Simulation summary

* Al2GeTe4 (space group I-4), electrons: HSE06 + spin-orbit coupling Seebeck coefficient at 600 K (doping 1e+18 per cm³) -581 μV/K, Seebeck coefficient at 600 K (doping 1e+19 per cm³) -386 μV/K, Seebeck coefficient at 600 K (doping 1e+20 per cm³) -200 μV/K, Seebeck coefficient at 600 K (doping 1e+21 per cm³) -79 μV/K